Calculated properties

hexagonal TaSi2N4 in P-6m2, No. 187 by DFT (r2SCAN) (remark: the magnetic order is undecided) => net magnetic moment μ 0.12 μ_B/atom